{"compound": "H-covered Ge(111)", "system": "reaction Ga(CH3)3(g) + H* → Ga(CH3)2* + CH4(g) (exchange with a surface group; the two bonds swap partners) at a surface Ge atom, 1.25 nm² cell", "method": "rev-vdW-DF2//r2SCAN+rVV10", "remark": "not checked against measurements", "adsorption energy of the reactant before it reacts (negative values mean binding) [eV]": -0.38, "reaction energy with both reactants and products at infinite separation [eV]": -1.13, "reaction energy ΔE, separated reactants → adsorbed products (before desorption) [eV]": -1.25, "desorption energy of the volatile product [eV]": 0.12}
{"compound": "clean InP(110)", "system": "reaction Si2H6(g) → SiH3* + SiH3* (dissociative adsorption; SiH3 goes to the In atom and SiH3 to the P atom) at two bonded surface atoms (bare In and bare P), 1.47 nm² cell", "method": "r2SCAN+rVV10", "remark": "not checked against measurements", "ΔE_ads of the pre-reaction complex (negative when bound) [eV]": -0.63, "reaction energy ΔE (separated reactants → product) [eV]": -1.21}
{"compound": "amorphous HfF4", "system": "ligand transfer F* + TiCl4 → Cl* + TiFCl3, which hands Cl to a top Hf atom (originally bonded to 6 F), 1.39 nm² cell", "method": "ωB97M-V//r2SCAN+rVV10", "remark": "not checked against measurements; one site of one small amorphous model", "ΔE_ads before reaction (negative if bound) [eV]": -0.89, "energy of the separated products relative to the separated reactants [eV]": -0.07, "reaction energy before product desorption, relative to the separated reactants [eV]": -0.86, "energy to desorb the gaseous product [eV]": 0.79}
{"compound": "otherwise uncovered GaP(110)", "system": "reaction AsH3(g) + CH3* → AsH2* + CH4(g) (exchange with a surface group; the molecule's H atom bonds to the surface group's C atom, and the rest of the molecule stays on the surface) at a surface Ga atom, a neighbouring P bears H, 1.25 nm² cell", "method": "r2SCAN+rVV10", "remark": "not checked against measurements", "ΔE_ads of the pre-reaction complex (negative when bound) [eV]": -0.81, "E_rxn (non-interacting reactants to non-interacting products) [eV]": -0.90, "ΔE (separated reactants → adsorbed products, before desorption) [eV]": -1.14, "energy of desorption of the volatile reaction product [eV]": 0.25}
{"compound": "α-cristobalite SiO2(101) terminated by 4.9 non-geminal single silanol groups per nm²", "system": "reaction O-Co(iPr-amd)* + H2O → O-Co(OH)* + HiPr-amd (co-reactant's ligand exchange; following O-H* + Co(iPr-amd)2 → O-Co(iPr-amd)* + HiPr-amd; the grafted Co is bonded to one O and one OH of the surface; iPr-amd = N,N'-diisopropylacetamidinato), 1.63 nm² cell", "method": "HSE06-D3(BJ)//r2SCAN+rVV10", "remark": "not checked against measurements; the reference surface isn't in its lowest form; the reference surface relaxed to a lower form", "adsorption energy of the reactant before it reacts (negative values mean binding) [eV]": -0.79, "reaction energy with both reactants and products at infinite separation [eV]": 1.04, "energy of reaction from isolated reactants to isolated products, at the best site identified [eV]": 0.63, "reaction energy ΔE, separated reactants → adsorbed products (before desorption) [eV]": -0.81, "desorption energy of the volatile product [eV]": 1.85}
{"compound": "Si0.5Ge0.5(100)-(2×1):H (one H per dimer atom)", "system": "etch step (*GeH)(*Si)2SiH + Cl2(g) → (*Si)2SiHCl + *GeHCl (Cl2 breaking the Si-Ge dimer bond), at the Si that starts bonded to H at 1.49, Si at 2.35, Si at 2.36 and Ge at 2.46 Å, whose 2.46 Å bond breaks, 1.22 nm² cell", "method": "HSE06-D3(BJ)//r2SCAN+rVV10 with a ωB97M-V cluster correction", "remark": "not checked against measurements; one random arrangement of the alloy", "ΔE_ads prior to reaction (< 0 when bound) [eV]": -0.19}
{"compound": "slab of Si(111) whose top-layer atoms are each capped with one H", "system": "etch step (*Si)3Si(CH3) + HF(g) → (*Si)2SiF(CH3) + *SiH (HF breaking the Si-Si back bond), 1.15 nm² cell", "method": "HSE06-D3(BJ)//r2SCAN+rVV10 with a ωB97M-V cluster correction", "remark": "not checked against measurements", "ΔE_ads prior to reaction (< 0 when bound) [eV]": -0.13, "product energy relative to the separated reactants [eV]": -0.23}
{"compound": "hydroxylated β-Ga2O3(010) surface (5.8 terminal OH nm⁻², 5.8 bridging OH nm⁻²)", "system": "reaction OH* + tBuOH → OtBu* + H2O (surface group's replacement), 1.37 nm² cell", "method": "r2SCAN+rVV10", "remark": "not checked against measurements", "adsorption energy of the reactant before it reacts (negative values mean binding) [eV]": -1.11, "reaction energy with both reactants and products at infinite separation [eV]": -0.10, "energy of reaction from isolated reactants to isolated products, at the best site identified [eV]": -0.18, "reaction energy ΔE, separated reactants → adsorbed products (before desorption) [eV]": -0.97, "desorption energy of the volatile product [eV]": 0.87}